Calculated properties

We ran r2SCAN+rVV10 on substitutional Pb on the Bi site in rhombohedral bismuth telluride and found that its Bader charge of the Pb atom in charge state -1 is 0.67 e.